First-principles data

a-In–Ga–Zn–O with cation ratio In:Ga:Zn = 1:4:1, O atom (bonded to 1 Ga and 2 Zn; 2.65 Å from the defect) at interstitial H (charge -1; as H on metal; nearest metals Zn at 1.7 Å, Zn at 1.7 Å, Ga at 2.6 Å, Ga at 3.1 Å and In at 3.3 Å)
functional: LAK on r2SCAN geometries
remark: such values missed their lab check; a learned potential made the glass; usually not the lowest form at this charge
quadrupole coupling C_Q of ¹⁷O: -4.38 MHz

amorphous gallium zinc oxide with an atomic Ga:Zn ratio of 1:2, O atom (bonded to 1 Ga and 2 Zn at 1.83 to 1.93 Å), defect-free, melt-quenched sample 3
functional: DFT-r2SCAN
remark: such values missed their lab check; a learned potential made the glass
quadrupole coupling C_Q of ¹⁷O: 4.54 MHz
field-gradient asymmetry η: 0.64